First-principles data

decomposition of adsorbed Al(N(CH3)2)F to adsorbed AlF and N(CH3)2 on the Al/Co termination of CoAl(110) / RPBE//rev-vdW-DF2 (remark: this method puts whole depositions too far uphill) / reaction energy (each species adsorbed separately) 0.35 eV
the reaction TiCpCl* → TiCl* + (Cp)* on N/Ti-terminated TiN(100) / RPBE//rev-vdW-DF2 (remark: this method puts whole depositions too far uphill) / reaction energy (each species adsorbed separately) 2.06 eV
amorphous SiO2 with 4.1 OH per 100 Å² of surface, reaction [C4H10O3P]* + Ru(chd)(CO)3 → [C4H10O3P]Ru(chd)(CO)2* + CO (Ru(chd)(CO)3 = tricarbonyl(1,3-cyclohexadiene)ruthenium) at a full inhibitor layer of butylphosphonic acid (bound by BuPO3H2 + OH* → PC4H10O3* + H2O; 3.4 per nm²), less one molecule per cell,, surface cell area 1.45 nm² / optB88-vdW//r2SCAN+rVV10 (remark: not checked against measurements; one patch of a glass that a learned potential made; the slab has a lower form) / reaction energy (from the separated reactants to the adsorbed products) 0.15 eV / reaction energy (from the separated reactants to the separated products) 0.43 eV
hydroxylated m-HfO2(-111), OH_t = 2.3 nm⁻² and OH_br = 2.3 nm⁻² (t = terminal, br = bridging), reaction O-Hf(NEtMe)3* + O3 → O-Hf(NEtMe)2(NMeCHMe-OOOH)* (oxidant's insertion; following O-H* + Hf(NEtMe)4 → O-Hf(NEtMe)3* + HNEtMe; the grafted Hf is bonded to two O of the surface), 1.31 nm² supercell / r2SCAN+rVV10 (remark: not checked against measurements) / reaction energy (from the separated reactants to the product) -2.76 eV / reaction energy (from the separated reactants to the product, at the best site found) -3.13 eV
*CHC(CH)N → *CHCCH + *N on CoSi2(111) (Si-terminated) / rev-vdW-DF2 (remark: not checked against measurements; the surface itself rearranges) / reaction energy (each species adsorbed separately) 1.11 eV
reaction Mo((CH3)3CN)2(N(CH3)2)2* + H* → Mo((CH3)3CN)2(N(CH3)2)* + HN(CH3)2* on Mo(321) / optB88-vdW//rev-vdW-DF2 (remark: this method puts whole depositions too far uphill) / reaction energy (each species adsorbed separately) -1.28 eV
the reaction SiHF* → SiH* + F* on Ru/Si-terminated CsCl-type RuSi(110) / r2SCAN+rVV10//rev-vdW-DF2 (remark: not checked against measurements) / reaction energy (each species adsorbed separately) 0.80 eV
CH3CHC* → CH2CHC* + H* on Co/Si-terminated CoSi(100) / rev-vdW-DF2 (remark: not checked against measurements) / reaction energy (each species adsorbed separately) 0.16 eV
Si(100)-(2×1):F with one F on each dimer atom, etch step (*Ge)SiF3 + F(g) → *Ge• + SiF4(g) (F• breaking the last Si-Ge back bond, from the Si side; once the site has reacted with 2 F2; Ge in place of two of the site's Si neighbours), 1.18 nm² supercell / HSE06-D3(BJ)//r2SCAN+rVV10 with a CCSD(T) cluster correction (remark: not checked against measurements; other bonds change too) / reaction energy (from the separated reactants to the separated products) -4.48 eV / reaction energy (from the separated reactants to the adsorbed products, before desorption) -4.89 eV / desorption energy of the gaseous product 0.42 eV
reaction Sc(cyclo[C(CH2)CHCHCHCH])(MeCp)* → Sc(MeCp)* + cyclo[C(CH2)CHCHCHCH]* on Al/Sc-terminated Al3Sc(111) / r2SCAN+rVV10//rev-vdW-DF2 (remark: this method puts whole depositions too far uphill) / reaction energy (each species adsorbed separately) -0.10 eV
phosphosilicate glass with one P to eight Si (modelled as Si32P4O74), reaction P=O + H2O → P(OH)-OH of one molecule with one P=O bond, at one 1.45 Å bond picked for a low transition state, with the attacked P bonded to 4 O, and the double bond's O to 1 P / r2SCAN+rVV10 (remark: this method missed its lab check on reaction energies; the glass is a bond-switching model) / reaction energy (from the free gas and the empty glass, negative if favourable) -0.16 eV
reaction NH3* + O* → NH2* + OH* on the Rh(211) surface / r2SCAN+rVV10//rev-vdW-DF2 (remark: not checked against measurements; the slab's lower magnetic state isn't used) / reaction energy (each species adsorbed separately) -0.56 eV
reaction C2H2* + O* → CHC* + OH* on the Ni(111) surface / RPBE//rev-vdW-DF2 (remark: not checked against measurements) / reaction energy (each species adsorbed separately) 0.57 eV
the reaction Al(CH3)F2* → AlF2* + CH3* on Al/Ir-terminated IrAl(110) / r2SCAN+rVV10//rev-vdW-DF2 (remark: this method puts whole depositions too far uphill) / reaction energy (each species adsorbed separately) -0.12 eV
reaction WF6* + B* → WF5* + BF* on the W(110) surface / optB88-vdW//rev-vdW-DF2 (remark: this method puts whole depositions too far uphill; an adsorbed state has a lower form, perhaps behind a barrier) / reaction energy (each species adsorbed separately) -2.28 eV
bare Co(0001), reaction HfCp(OMe)3 → C8H13HfO3* + H* (by C-H scission; HfCp(OMe)3 = (cyclopentadienyl)trimethoxohafnium), 0.84 nm² cell / optB88-vdW//r2SCAN+rVV10 (remark: not checked against measurements) / reaction energy (from the separated reactants to the adsorbed products, with the surface annealed) -1.74 eV
native oxide of tungsten, modeled as amorphous WO3 with 4.1 OH per nm², reaction H2 → H* + H*, surface cell area 1.46 nm² / rev-vdW-DF2//r2SCAN+rVV10 (remark: not checked against measurements; one patch of a glass that a learned potential made) / reaction energy (from the separated reactants to the adsorbed products) 0.98 eV
the reaction SiBr2Cl2* → SiBr2Cl* + Cl* on Si-terminated tetragonal MoSi2(112) / r2SCAN+rVV10//rev-vdW-DF2 (remark: not checked against measurements) / reaction energy (each species adsorbed separately) -1.60 eV
clean Ru(0001) surface, reaction Ru(tmm)(CO)3 → C7H5O3Ru* + H* (by C-H scission; Ru(tmm)(CO)3 = tricarbonyl(trimethylenemethane)ruthenium) at a full inhibitor layer of thiophene (bound by thiophene → C4H4S*; 2.5 per nm²), less one molecule per cell,, surface cell area 1.57 nm² / r2SCAN+rVV10 (remark: not checked against measurements) / reaction energy (from the separated reactants to the adsorbed products) -2.26 eV
fluorinated β-phase Ga2O3(010) with 11.6 F per square nanometre, ligand transfer F* + AlCl(CH3)2 → Cl* + AlF(CH3)2, which hands Cl to a top Ga atom (originally bonded to 3 F and 2 O; already with 1 Cl in place of as many F), 1.37 nm² supercell / RPBE//r2SCAN+rVV10 (remark: not checked against measurements; other bonds change too; the ligand ends on another atom; the surface is metastable, as it has a lower form) / reaction energy (from the separated reactants to the separated products) -0.40 eV / desorption energy of the gaseous product 0.27 eV
bare GaAs(110) surface, reaction Be (adatom) + Ga (top layer) → Be (top layer) + Ga (adatom) (an adatom's exchange into the top layer), 1.35 nm² supercell / rev-vdW-DF2//r2SCAN+rVV10 (remark: not checked against measurements) / reaction energy -0.93 eV
monoclinic ZrO2(-111) with a bridging hydroxyl coverage of 4.5 OH/nm², reaction OH* + MeSO3H → O3SMe* + H2O (surface group's replacement), 1.33 nm² supercell / RPBE//r2SCAN+rVV10 (remark: not checked against measurements; the product isn't quite the equation's) / reaction energy (from the separated reactants to the separated products) -0.93 eV / reaction energy (from the separated reactants to the adsorbed products, before desorption) -0.85 eV / desorption energy of the gaseous product -0.08 eV
NH2_ads → NH_ads + H_ads on aluminum-terminated theta-phase CuAl2(001) / optB88-vdW//rev-vdW-DF2 (remark: not checked against measurements) / reaction energy (each species adsorbed separately) -0.30 eV
surface reaction TiBr2(ads) → TiBr(ads) + Br(ads) on C49-TiSi2(021) with Si termination (lattice parameters a < c < b) / r2SCAN+rVV10//rev-vdW-DF2 (remark: this method puts whole depositions too far uphill) / reaction energy (each species adsorbed separately) -0.36 eV